Computed values

Ca on Hf's site next to Zr on Hf's site in monoclinic HfO2 (P21/c) (charge -2) was studied in r2SCAN, where its q$_{Bader}$(O) averaged over 3 atoms 3.0 Å from the defect center equals -1.32 e, its Bader charge on a single Hf atom at 3.1 Å from the defect centre equals 2.63 e, its Bader charge on a single O atom at 3.4 Å from the defect centre equals -1.35 e, its q$_{Bader}$(O) averaged over 2 atoms 3.8 Å from the defect center equals -1.35 e, its Bader charge on a single O atom at 4.1 Å from the defect centre equals -1.36 e and its Bader charge on a single O atom at 4.2 Å from the defect centre equals -1.34 e.